Formula	Symmetry	Method	Net moment [μB per atom]
Li4TaO5	I4/m, tetragonal	DFT (r2SCAN)	0.1
Ce3HfO7	Cmcm, orthorhombic	r2SCAN+U	0.2
VO(SO4)·H2O	P212121	r2SCAN+U	0.1
Tl3Y2PaS6	C2/m, monoclinic	r2SCAN+rVV10	0.1
TiCrFeAl	F-43m, cubic	DFT (r2SCAN)	0.8
VCl3·6H2O	P21/c, monoclinic	r2SCAN+U+rVV10	0.1
MgZrCo4	F-43m, cubic	DFT (r2SCAN)	0.9
Eu3IrO7	Cmcm, orthorhombic	DFT (r2SCAN)	1.5
Gd3Mg3Hg2Zn	P-62m, hexagonal	DFT (r2SCAN)	0.0
Rb3Sr2UTe6	C2/m, monoclinic	r2SCAN+rVV10	0.0
CaYFe2O6	Pmn21, orthorhombic	r2SCAN+U	0.0
LiV3O(PO4)3	P21/m, monoclinic	r2SCAN+U	0.2
Zn4MnSe5	Cm	DFT (r2SCAN)	0.0
NbMnRuIr	F-43m	DFT (r2SCAN)	1.2
CaCu3Ge4O12	Im-3	DFT (r2SCAN)	0.1
La2Ni15Cu2	R-3m	DFT (r2SCAN)	0.4
MgCo4O8	C2/m, monoclinic	r2SCAN+U	0.0
CoSnSb	Pmn21	DFT (r2SCAN)	0.0
CaV2(HPO4)(PO4)2	P21/c, monoclinic	r2SCAN+U	0.0
Rb2UBr4Cl2	C2/m, monoclinic	r2SCAN+U	0.2
La6MnBi2	P-62m, hexagonal	r2SCAN+rVV10	0.2
RhPd12Cu3	P4/mmm	DFT (r2SCAN)	0.3
Ti2InSn	P4/mmm, tetragonal	DFT (r2SCAN)	0.0
EuAg2SiS4	I222, orthorhombic	DFT (r2SCAN)	0.9